DFT results

Compound, Case, Method, Remark, ⁶⁹Ga isotropic hyperfine coupling [MHz], Anisotropic part (A∥ − a_iso)/2 of the ⁶⁹Ga hyperfine interaction [MHz]
wurtzite gallium nitride, "substitutional Mn impurity at the Ga site adjacent to a substitutional Ca impurity at the Ga site, charge 0, spin 3/2, about Cs symmetry, nucleus: Ga with 4 N at 1.94 to 2.03 Å, 3.15 Å from the atom with the most spin", PBEsol on HSE06 geometries, the isotropic part lacks core polarization, 17.6, 1.05